DFT results

When the (001) surface of Sm3Ir2Si2 (space group Cmcm) (ending in SmIr over Sm) is calculated with DFT (r2SCAN), the workfunction is 3.3 eV.
When a (10-12) slab of potassium scandium molybdate (space group P-3m1, No. 164) (terminated by half a plane of O over half a plane of O and MoO₂) is calculated with DFT (r2SCAN), the displacement of surface oxygen atoms away from the middle of the slab is -0.26 Å.
We ran r²SCAN with HSE06 band edges on a Cl atom occupying an O lattice site (Cl_O) in cubic lutetium oxide (defect formation energy minimized over growth conditions) and found that its formation energy with the Fermi level at midgap is 0.31 eV.
We ran hybrid DFT (HSE06) on Ga on Hf's site next to W on Hf's site in HfZrO4 (space group Pc) (an ordered alloy) (remark: the host may rearrange around Ga_Hf(+1); a level of Ga_Hf–W_Hf may be missing) and found that its binding energy (> 0 is attractive) for Fermi level at the host's own trapped hole's level is 0.18 eV.
We ran DFT (r2SCAN) on a chemically disordered alloy of ZnS₀.₁₀₉Se₀.₈₉₁ (space group F-43m, No. 216) and found that its cell volume per atom is 22 Å^3/atom.
When Cl on O's site in KZr(HPO4)(PO4) (space group P2/c) (site 4g at 0.25 0.29 0.21, in the growth that favours it most) is calculated with r²SCAN with HSE06 band edges, the formation energy with the Fermi level at midgap is 1.37 eV.
When a (011) slab of Ca(H₂SO₄)₂(HSO₄)₂ (space group P-1, No. 2) (terminated by O (out of SO₃) over H, SO₂ (out of SO₃) and O) is calculated with r²SCAN+rVV10, the occupied surface-state energy relative to the VBM is 0.64 eV and the scalar surface stress ½ Tr f (positive if tensile) is 0.1 N/m.
When a La atom occupying a Sr lattice site (La_Sr) in SrCaSi (space group Pnma, No. 62) is calculated with r²SCAN with HSE06 band edges, the (+1/0) charge transition level above the VBM is 0.85 eV and the (+1/0) charge transition level below the CBM is 0.01 eV.
When the (111) surface of MnSnSb (space group Fmmm) (ending in Sn over Mn) is calculated with DFT (r2SCAN), the surface energy is 0.5 J m-2.
When Mg vacancy in SrMg2Bi2 (space group P-3m1) (in the growth that favours it most) is calculated with r²SCAN+rVV10 with HSE06 band edges, the formation energy with the Fermi level at midgap is 0.97 eV.
When the (0001) surface of Y2AgCuO4 (space group P-6m2) (ending in half a plane of Ag over O) is calculated with DFT (r2SCAN), the surface LUMO depth below the bulk conduction band minimum is 1.40 eV and the scalar surface stress ½ Tr f (positive if tensile) is 0.6 N/m.
We ran DFT (r2SCAN) on a neutral Cs vacancy in CsHIF7 (space group P-1) (Cs-rich) and found that its ΔEf without atomic relaxation is 7.66 eV and its Δμ_tot is 1 Bohr magnetons.
When a (11-20) slab of neodymium perchlorate (space group P6₃/m, No. 176) (terminated by O over 2 O, half a plane of Cl₂O₂, 2 O, Cl, 2 O and Cl) is calculated with DFT (r2SCAN) (remark: 4f levels left out), the occupied surface-state energy relative to the VBM is 0.44 eV, the surface LUMO depth below the bulk conduction band minimum is 0.26 eV and the scalar surface stress ½ Tr f (positive if tensile) is 0.6 N/m.
When H migration by the interstitial mechanism in TiN (space group Fm-3m) (rock-salt) is calculated with DFT (r2SCAN), the migration barrier in all three dimensions is 0.43 eV.
When a Ta atom occupying a Ge lattice site (Ta_Ge) in zincblende GeSi (space group F-43m, No. 216) is calculated with r²SCAN with HSE06 band edges, the (+1/0) charge transition level above the VBM is 0.19 eV, the (+1/0) charge transition level below the CBM is 0.91 eV, the (0/-1) charge transition level above the VBM is 0.55 eV and the (0/-1) charge transition level below the CBM is 0.55 eV.
When a chemically disordered alloy of Mn₀.₅Mo₀.₅O₂ (space group P4₂/mnm, No. 136) is calculated with r²SCAN+U, the cell volume per atom is 11 Å^3/atom.
When S on Se's site in Mg4TeSe2S (space group P-4m2) is calculated with r²SCAN+rVV10 with HSE06 band edges, the unpaired-electron count n_unp at a net charge of +1 is 1 and the unpaired-electron count n_unp at a net charge of 0 is 0.00.
We ran hybrid DFT (HSE06) on a (010) slab of Ba₂BiInSe₅ (space group Cmc2₁, No. 36) (terminated by Se over Se, from the bulk band edges) and found that its ionization potential is 6.1 eV.
When the (114) surface of Sr3Pd2Ag2Ge4 (space group Immm) (ending in Ge over Ge and SrAg) is calculated with DFT (r2SCAN), the surface energy is 0.8 J m-2.
When a (110) slab of MgCu2-type ZrZn₂ (terminated by half a plane of Zn over ZrZn) is calculated with DFT (r2SCAN), the displacement of surface zinc atoms away from the middle of the slab is -0.14 Å.
When a (10-10) slab of titanium(III) sulfide (space group R-3, No. 148) (terminated by Ti₂S₃ over Ti₂S₃) is calculated with DFT (r2SCAN), the scalar surface stress ½ Tr f (positive if tensile) is -0.6 N/m.
We ran DD-RSH-CAM on N on S's site in CdAlSbS (space group R3m) and found that its (0/-1) charge transition level above the VBM is 0.05 eV and its (0/-1) charge transition level below the CBM is 1.20 eV.
We ran DFT (r2SCAN) on a (110) slab of L12 MnNi₃ (space group Pm-3m, No. 221) (terminated by half a plane of Ni over MnNi) and found that its local magnetic moment of the topmost Ni atoms is 0.80 Bohr magnetons and its local magnetic moment of the topmost Mn atoms is 3.79 Bohr magnetons.
We ran r²SCAN with HSE06 band edges on a Tb atom occupying a Ca lattice site (Tb_Ca) in orthorhombic calcium silicon nitride (direct coordinates 0.15 0.23 0.19, Wyckoff symbol 8c) (remark: further charges may be stable) and found that its emission linewidth at 300 K for hole capture by the 0 charge state is 0.53 eV.